Simulation summary

clean Cu(111) surface after addition of 1.5 H/nm², recoil ejection of CuH from the surface, CuH incl. shared ligands, outward surface-normal recoil of 4.856 eV (one trajectory), 9 Cu-Cu and 2 H-Cu surface bonds, Cu 0.96 Å below the top atom, 0.66 nm² cell, 0 K by r2SCAN molecular dynamics → magnetic moment enclosed by the atom-centred spheres of the CuH at a simulation time of 145.28 fs 0.00 Bohr magnetons, magnetic moment enclosed by the atom-centred spheres of the CuH at a simulation time of 192.39 fs 0.00 Bohr magnetons